Computed values

ZnVO₃ (space group C2/c), start: r²SCAN+U by DFT (r2SCAN+U) -> energy gap E_g of the r²SCAN+U calculation used as input to G₀W₀ 0.39 eV
BaFeTeO6 (space group P312), start: r²SCAN+U by DFT (r2SCAN+U) -> energy gap E_g of the r²SCAN+U calculation used as input to G₀W₀ 0.46 eV
murdochite-type Ni6MnO8 (space group Fm-3m), start: r²SCAN+U by DFT (r2SCAN+U) -> energy gap E_g of the r²SCAN+U calculation used as input to G₀W₀ 2.36 eV